DFT results

rhombohedral Sc6MoO12 (space group R-3) was studied in r2SCAN meta-GGA (remark: doubtful), where its harmonic mean of the directional hole effective masses equals 1.133 m₀. Within r2SCAN+D3(BJ)-ATM, monoclinic C3H4I2O2 (space group P21/c) is found to have a harmonic mean of the directional hole effective masses of 2.285 m₀. Within HSE06+D3, triclinic C22H12S4 (space group P-1) (at 1 GPa) (remark: doubtful: two programs disagree under rVV10) is found to have a harmonic mean of the directional hole effective masses of 3.450 m₀. Within HSE06 hybrid DFT, rhombohedral Mg2LaTaO6 (space group R-3) (+2% strain applied along the [11-20] axis) (remark: doubtful) is found to have a harmonic mean of the directional hole effective masses of 2.485 m₀. Within DFT-LDA, orthorhombic Au2ZnGeS4 (space group Pmn21) (remark: doubtful) is found to have a harmonic mean of the directional hole effective masses of 0.837 m₀. Within r2SCAN meta-GGA, orthorhombic RbGaTe2 (space group Ama2) (remark: doubtful) is found to have a harmonic mean of the directional hole effective masses of 0.855 m₀. Within SOGGA, rhombohedral CaZnAsI (space group R-3m) (+3.6% shear, axes [1-100] and [0001]) is found to have a harmonic mean of the directional hole effective masses of 0.271 m₀. Within DFT-LDA, tetragonal CsAuBr3 perovskite (space group I4/mmm) is found to have a harmonic mean of the directional hole effective masses of 0.188 m₀. C10H18Br2N4Te2Sn (space group P-1) was studied in r2SCAN+D3(BJ) (remark: doubtful), where its harmonic mean of the directional hole effective masses equals 2.433 m₀. Within r2SCAN meta-GGA, monoclinic Mg2Sn2P3As (space group C2) is found to have a harmonic mean of the directional hole effective masses of 0.289 m₀, a Hill shear modulus of 28.33 GPa, a VRH Young's modulus of 73.46 GPa, a Poisson's ratio from the Hill-averaged bulk and shear moduli of 0.297 and a longitudinal wave velocity of the polycrystalline aggregate of 5.164 km s⁻¹. monoclinic C16H24I4CuN2 (space group C2) was studied in r2SCAN+D3(BJ) (remark: doubtful), where its harmonic mean of the directional hole effective masses equals 4.738 m₀. orthorhombic ScBiO4 (space group Cmmm) (at 6 GPa) was studied in GLLB-SC, where its harmonic mean of the directional hole effective masses equals 1.753 m₀.